Simulation summary

formula; case; method; remark; quadrupole coupling C_Q of ¹⁷O [MHz]
amorphous In-Zn oxide (In:Zn = 1:1); "O atom (bonded to 1 In and 2 Zn; 3.33 Å from the defect) at an O vacancy with one H 2.0 Å away (charge -1; as H on metal; the missing O was bonded to 1 In and 3 Zn; the metals nearest to the vacant site are In at 1.6 Å, Zn at 1.9 Å, Zn at 2.1 Å, Zn at 2.6 Å and Zn at 3.3 Å)"; HSE06 on r2SCAN geometries; "such values missed their lab check; a learned potential made the glass; it may ionize in a larger cell; metals trap two of the electrons, and in HSE06 such forms are almost never as stable as charge +1"; 3.87